Simulation summary

Calculations on gaseous ClCN (name: cyanogen chloride) with binary-encounter-Bethe (BEB) theory on G0W0 levels//ωB97X-D3(BJ) (remark: not checked against measurements) yield an electron-impact TICS at 200 eV of 4.91 Å², an electron-impact TICS at 500 eV of 2.92 Å² and an electron-impact TICS at 1000 eV of 1.78 Å².
With r2SCAN+rVV10, we obtain for a substrate-free HfO$_2$ film 6 cation layers thick, cut parallel to the (111) plane of the monoclinic P21/c crystal (clean film with 2 Y on the Hf sublattice and 1 O vacancy per cell (A = 49 Å²), Y in the second-outermost cation layer) (remark: this method missed its lab check) a dopant segregation energy E$_{seg}$ referenced to the film's middle layers (negative when segregation is favoured) of -0.587 eV per Y.
With DD-RSH-CAM, we obtain for $\mathrm{K_{Hf}}$ in 1T-HfS$_2$ a shortest K–S bond length, q = +1 of 2.87 angstrom, a Δr(K) from the lattice site, q = +1 of 2.34 angstrom, a shortest K–S bond length, q = -1 of 2.85 angstrom, a Δr(K) from the lattice site, q = -1 of 1.87 angstrom, a shortest K–S bond length, q = -3 of 2.82 angstrom and a Δr(K) from the lattice site, q = -3 of 0.05 angstrom.
Calculations on Ga on As's site next to interstitial H in zinc-blende GaAs (F-43m) (charge 0, spin 1/2, about Cs symmetry, nucleus: As with 4 Ga at 2.44 to 2.47 Å, 3.95 Å from the atom with the most spin, mean of 2 alike) with DD-PBE0 on HSE06 geometries (remark: rough, as it's sensitive to the k-mesh) yield an arsenic-75 quadrupolar coupling constant C$_Q$ of -7.05 MHz.
With transition-state theory on r2SCAN+rVV10, we obtain for the reaction Si-O + CH3OH → Si-OCH3 + H-O of one molecule with one Si-O bond in amorphous HfSiO4 (at one 1.59 Å bond picked for a low product, with the attacked Si bonded to 4 O, and the leaving O to 1 Si and 1 Hf at an angle of 103° to the bond) (remark: not checked against measurements; a learned potential made the glass; other bonds change too; the search is unsure in glasses with a metal; includes the molecule's move from another atom, where it may react more easily; leaves out any barrier to the bond's final parting; no tunnelling or back reaction) a log10 of the rate constant in s⁻¹ from the pre-reaction complex at 400 °C of 10.0 and a log10 of the rate constant in s⁻¹ from the pre-reaction complex at 900 °C of 11.5.
Calculations on a silicon vacancy near the interface between SiO$_2$ and Si$_{0.75}$Ge$_{0.25}$(110) strained to the Si lattice (z = 2.6 Å into Si$_{0.75}$Ge$_{0.25}$, with z = 0 at interface 2, site surrounded by 2 Ge and 2 Si nearest neighbours) with HSE06 (remark: one site in one model) yield a total spin magnetisation in charge state 0 of 0.00 μ_B and a nearest Ge–Ge spacing across the vacancy for q = 0 of 3.07 angstrom.
With r2SCAN ΔSCF on HSE06 geometries, we obtain for an O atom (bonded to 1 H at 0.97 Å and 2 Al at 1.87 to 1.88 Å; bonded to the added H; 2.7 Å into the amorphous Al2O3 from the interface) at an O vacancy with added 2 H (charge +4; 1.6 Å into the amorphous Al2O3 from the interface) in a stack of a-Al$_2$O$_3$/a-InGaZn$_4$O$_7$ stack (remark: atoms' shifts narrowly missed their lab check; one small model of the interface; includes a wider rearrangement of the stack; atoms move off their sites; the passivant doesn't stay bonded at the defect) an O 1s XPS peak shift toward higher binding energy from the average position inside the amorphous Al$_2$O$_3$ before the defect is introduced of 2.47 eV.
With harmonic transition-state theory on RPBE//rev-vdW-DF2, we obtain for the reaction TiCpCl3* → TiCpCl2* + Cl* on Si/Ti-terminated C54-TiSi2(131) (axes a < b < c) (remark: the barrier may be too low, as DFT didn't follow the whole path; it probably has a faster way to split) a log10 k$_{fwd}$ (s⁻¹) at 200 °C of 12.1, a log10 k$_{fwd}$ (s⁻¹) at 300 °C of 12.1, a log10 k$_{fwd}$ (s⁻¹) at 400 °C of 12.1, a log₁₀(k_−1/s⁻¹), reverse step, per site with θ = 1 for each reacting adsorbate, T = 300 °C of -3.4 and a base-10 logarithm of the reactive sticking coefficient at 300 °C of 0.0.
With r2SCAN molecular dynamics, we obtain for the recoil ejection of WH from the surface of initially adsorbate-free W(110) slab with H added at an areal density of 1.2 nm⁻² (kick along the outward normal to the group WH as a whole with ligands that it shared with its neighbours, which has 10 W-W and 2 H-W bonds to the surface and whose W lies 1.10 Å below the highest atom, 0.85 nm² cell at 0 K) (remark: not checked against measurements) an outward kinetic energy of the emitted tungsten atom far from the surface, estimated for a recoil of 10.74 eV of 0.05 eV and an outward kinetic energy of the emitted tungsten atom far from the surface, estimated for a recoil of 15.6 eV of 5.12 eV.
With PBE0-D3(BJ)//ωB97X-D3(BJ), we obtain for the post-reactive complex for RuHCl$_3$ + SiH$_4$ → RuH$_2$Cl$_2$ + SiH$_3$Cl (ligand exchange, gas phase) (singlet state) (remark: not checked against measurements; a ground state's spin is unsure) an enthalpy relative to the separated reactants at 298 K of -144.3 kJ/mol.
With ωB97M-V/C-PCM//B3LYP-D4, we obtain for the cleavage of the Si–N bond of the silicon nitride cluster model Si(NH$_2$)(OH)$_2$-N(SiH$_3$)$_2$ by HF in aqueous solution (3 additional explicit water molecules, 1 M etchant, associative mechanism) (remark: this method missed its lab check; in ωB97M-V/SMD it lies below a neighboring minimum, so is no barrier from that side) a ΔG‡ for H transfer via TS3 measured from the separated reactants at 25 °C of 43.3 kJ/mol.
With RPBE, we obtain for a single Hf adatom on Os(0001) (remark: the same calculation in r2SCAN+rVV10 missed its lab check on barriers) an E$_a$ for hopping along the fast-diffusion direction of 0.422 eV.